First-principles data

Co at the interface of a Σ7 (0001) twist bicrystal of hcp Ru, substituted for Ru, areal solute concentration 2.26 atoms/nm² by GGA-PBEsol (remark: the functionals differ on the solute's moment) → Co dopant magnetic moment 0.64 μB